Computed values

| formula | symmetry | case | method | result |
|---|---|---|---|---|
| NiC₄N₆ | P4₂/mnm | - | DFT (r2SCAN) | volume 14.7 Å³/atom |
| CaNiGe₃ | I4mm | (110) slab, treated as non-magnetic | DFT (r2SCAN) | surface energy 0.95 J/m2 |